Calculated properties

We ran DFT-r2SCAN on Ba₂PdGa₃ in Fmmm and found that its density is 5.810 g/cm^3, its lattice parameter along the a axis is 8.976 Å, its b-axis length is 10.01 Å and its mean Ba-site bond distance (CN = 12) is 3.573 Å. When cubic double perovskite lead scandium niobate is calculated with DFT-HSE06, the density is 8.048 g/cm^3, the mean nearest-neighbour distance is 2.164 Å, the lattice parameter along the a axis is 8.118 Å and the mean Pb-site bond distance (CN = 12) is 2.871 Å. We ran DFT-PBEsol on V₄Fe₅Ge in P4/mmm and found that its density is 8.076 g/cm^3, its mean nearest-neighbour distance is 2.455 Å, its lattice parameter along the a axis is 2.855 Å, its c-axis lattice parameter is 14.02 Å and its mean Ge-site bond distance (CN = 14) is 2.616 Å. When SnSTe in R3̄m is calculated with r²SCAN+rVV10, the density is 5.620 g/cm^3, the mean nearest-neighbour distance is 2.729 Å, the lattice parameter along the a axis is 3.885 Å, the c-axis lattice parameter is 37.76 Å and the shortest interatomic distance involving Sn is 2.645 Å. We ran DFT-r2SCAN on Mg4In4Sn in Cm and found that its density is 5.282 g/cm^3, its mean nearest-neighbour distance is 3.106 Å, its lattice parameter along the a axis is 13.86 Å, its b-axis length is 4.416 Å, its c-axis lattice parameter is 9.545 Å and its conventional unit-cell parameter β is 133.4 degrees. When In2HfBr2I4 in C2/m is calculated with DFT-HSE06, the density is 4.947 g/cm^3, the mean nearest-neighbour distance is 2.893 Å, the lattice parameter along the a axis is 13.56 Å, the b-axis length is 8.145 Å, the c-axis lattice parameter is 8.155 Å and the conventional unit-cell parameter β is 126.7 degrees. We ran DFT-r2SCAN on CoNi₃Ge₂ in P4mm and found that its density is 8.818 g/cm^3, its mean nearest-neighbour distance is 2.311 Å, its lattice parameter along the a axis is 3.451 Å, its c-axis lattice parameter is 6.014 Å and its mean Co-site bond distance (CN = 13) is 2.714 Å. When Cu₂ZnZrSe₄ in Ama2 is calculated with DFT-r2SCAN, the density is 5.821 g/cm^3, the mean nearest-neighbour distance is 2.425 Å, the lattice parameter along the a axis is 7.965 Å, the b-axis length is 8.922 Å and the c-axis lattice parameter is 9.629 Å. We ran DFT-r2SCAN on KBiSe2 in P4/mbm and found that its density is 5.635 g/cm^3, its mean nearest-neighbour distance is 3.018 Å, its lattice parameter along the a axis is 7.828 Å, its c-axis lattice parameter is 3.905 Å and its mean Bi-site bond distance (CN = 4) is 2.874 Å. We ran r²SCAN+rVV10 on Cr2MoS2Se4 in P3m1 and found that its density is 5.571 g/cm^3, its mean nearest-neighbour distance is 2.410 Å, its lattice parameter along the a axis is 3.189 Å, its c-axis lattice parameter is 19.63 Å and its mean Cr-site bond distance (CN = 6) is 2.412 Å. We ran DFT-PBEsol on CoPt₇ in Fm3̄m (+2% biaxial strain in the (001) plane) and found that its density is 19.98 g/cm^3, its mean nearest-neighbour distance is 2.737 Å, its min. Pt–1NN distance is 2.737 Å, its largest Pt–ligand distance in the first coordination shell is 2.797 Å and its strain perpendicular to the (001) plane is -2.465 %. When Au₄CoSn₂S₇ in C2 is calculated with DFT-HSE06 (remark: not the ground state), the density is 5.901 g/cm^3, the mean nearest-neighbour distance is 2.329 Å, the lattice parameter along the a axis is 14.18 Å, the b-axis length is 6.280 Å, the c-axis lattice parameter is 8.271 Å and the conventional unit-cell parameter β is 91.17 degrees. We ran DFT-PBEsol on TlNa₂Bi in Pmmn and found that its density is 6.935 g/cm^3, its mean nearest-neighbour distance is 3.265 Å, its lattice parameter along the a axis is 5.318 Å, its b-axis length is 7.543 Å, its c-axis lattice parameter is 5.484 Å and its mean Tl-site bond distance (CN = 16) is 3.723 Å. We ran DFT-r2SCAN on AgInSe₂ (silver indium selenide) in P4/mmm and found that its density is 7.047 g/cm^3 and its mean nearest-neighbour distance is 2.784 Å. Measurements on AgInSe2 (chalcopyrite, I-42d) find a density of 5.8 g/cm³. When Ni₄Au₃ in I4/mmm is calculated with DFT-PBEsol, the density is 14.77 g/cm^3, the mean nearest-neighbour distance is 2.502 Å, the lattice parameter along the a axis is 2.767 Å, the c-axis lattice parameter is 24.26 Å and the mean Au-site bond distance (CN = 12) is 2.758 Å. We ran DFT-PBEsol on In₂MnZnF₆ in Fm3̄m (-3% uniaxial strain along [110]) and found that its density is 5.396 g/cm^3, its mean nearest-neighbour distance is 2.212 Å, its min. Zn–1NN distance is 2.035 Å, its largest Zn–ligand distance in the first coordination shell is 2.069 Å and its avg. transverse strain εT is 1.151 %.